Simulation summary

r2SCAN meta-GGA run on substitutional S on the site of a threefold N with three Ga neighbours, near an interface of Si3N4 on polar GaN, 1.0 Å inside GaN from interface 2, Si3N4/GaN on the (000-1) N face (remark: one site in one model; the defect moves or rebonds away from this site; not checked against measurements) finished: passivation reaction energy (negative if exothermic) exchanging atoms with orthorhombic S8 and N2 molecules (Fermi level at mid-gap of GaN) = -0.27 eV